Computed values

Task: estimate the r2SCAN+rVV10 result for C4H12AlLi (P21/c).
Answer: density 0.96 g/cm³

Task: estimate the r2SCAN+U result for Np3MgK2O12 (P-1, No. 2).
Answer: quadrupole coupling size (Mg) 4.08 MHz and highest NQR line (Mg) 1.20 MHz

Q: What does r2SCAN meta-GGA give for Ca4SiSb (P4/mmm)?
A: The mean Bader basin volume (Ca) is 17.3 Å³, the mean Bader basin volume (Si) is 59.7 Å³ and the mean Bader basin volume (Sb) is 63.0 Å³.

Task: estimate the r2SCAN+rVV10 result for PdC10N2H10Cl2 (P-1).
Answer: elastic constant (C11) 20.5 GPa, elastic constant (C12) 13.8 GPa, elastic constant (C13) 11.0 GPa, elastic constant (C22) 19.4 GPa, elastic constant (C23) 8.0 GPa and elastic constant (C33) 24.6 GPa

Task: estimate the r2SCAN+rVV10 result for InBa2O (Cmcm, No. 63).
Answer: reflectance (450 nm) 43 %, reflectance (550 nm) 49 %, reflectance (633 nm) 50 % and reflectance (650 nm) 49 %

Task: estimate the r2SCAN+U result for TiCr3La3BaO12 (Pmmm, No. 47).
Answer: volume 11.9 Å³/atom

Q: What does r2SCAN+U give for CrPbCsF6 (Imma, No. 74)?
A: The electron mass (along a) is 0.78 m_e.

Task: estimate the r2SCAN+U result for Ca2CuP2O8 (P-1, No. 2).
Answer: site moments (Cu) 0.73 μB

Task: estimate the r2SCAN meta-GGA result for BaYGa3O7 (Cmm2).
Answer: hole mass (along b) 3.6 m_e, hole mass (along a) 15 m_e and hole mass (along c) 30 m_e

Q: What does r2SCAN meta-GGA give for ordered inverse spinel Ga2MgO4 (P4122, No. 91)?
A: The distance to the next valence band is 0.00 eV.

Task: estimate the r2SCAN+U result for CuNiO2 (P63/mmc).
Answer: nearest neighbours (Cu–O) 1.79 Å and nearest neighbours (Ni–O) 1.99 Å

Task: estimate the r2SCAN meta-GGA result for OsPr3 (Pnma, No. 62).
Answer: colour CIELAB (L*) 80, colour CIELAB (a*) 0.00, colour CIELAB (b*) -2 and colour CIELAB (C*) 2

Task: estimate the r2SCAN+rVV10 result for UPO4F2 (Pmmn, No. 59).
Answer: field gradient Vzz (P) -1.22 ×10²¹ V/m², field gradient's asymmetry (P) 0.49, field gradient Vzz (F) 3.22 ×10²¹ V/m² and field gradient's asymmetry (F) 0.24

Q: What does r2SCAN meta-GGA give for GaCa2Ge3 (Fmmm, No. 69)?
A: The nearest neighbours (Ga–Ge) is 2.42 Å, the nearest neighbours (Ge–Ge) is 2.49 Å and the nearest neighbours (Ca–Ge) is 3.19 Å.

Q: What does r2SCAN+U give for CrSnO4B (Pnma, No. 62)?
A: The bulk modulus is 97 GPa.

Task: estimate the r2SCAN meta-GGA result for CuRh8Y3 (R3m, No. 160).
Answer: energy of formation -0.54 eV/atom

Q: What does r2SCAN meta-GGA give for Pd6CrTi (P4/mmm, No. 123)?
A: The elastic constant (C11) is 219 GPa, the elastic constant (C12) is 158 GPa, the elastic constant (C13) is 150 GPa, the elastic constant (C33) is 222 GPa, the elastic constant (C44) is 97.5 GPa and the elastic constant (C66) is 110 GPa.

Q: What does r2SCAN+rVV10 give for C8H15Cl3HgN2 (Cc, No. 9)?
A: The elastic constant (C46) is -1.5 GPa.

Task: estimate the r2SCAN+rVV10 result for Au2O7Te2 (Pba2, No. 32).
Answer: mean Bader charge (Au) 1.25 e, mean Bader charge (Te) 2.38 e and mean Bader charge (O) -1.04 e

Task: estimate the r2SCAN meta-GGA result for Sc4PdGa12 (Im-3m).
Answer: mean Bader charge (Sc) 1.47 e, mean Bader charge (Pd) -0.93 e and mean Bader charge (Ga) -0.41 e

Task: estimate the r2SCAN meta-GGA result for CaSF (I4/mmm, No. 139).
Answer: gap slope with pressure 27.6 meV/GPa, calculated gap slope with log volume -1.83 eV, calculated least direct gap slope with log volume -1.83 eV and hydrostatic bulk modulus 66.3 GPa

Task: estimate the r2SCAN+rVV10 result for C15H6BrF4N (P-1, No. 2).
Answer: electron mass (at 12° from c) 0.98 m_e, electron mass (at 15° from b) 7.4 m_e and electron mass (at 9° from the normal to the bc plane) 36 m_e

Q: What does r2SCAN meta-GGA give for AlZn8Sc3 (R3m, No. 160)?
A: The plasma frequency is 3.61 eV, the rms Fermi velocity is 3.91 ×10⁵ m/s, the resistivity times mean free path is 16.1 ×10⁻¹⁶ Ω m², the lowest plasma frequency is 2.71 eV, the highest plasma frequency is 3.99 eV and the resistivity times mean free path along best axis is 13.4 ×10⁻¹⁶ Ω m².

Task: estimate the r2SCAN+rVV10 result for CdSn2Br6 (R-3m).
Answer: hole mass (in the ab plane) 3.7 m_e and hole mass (along c) 3.5 m_e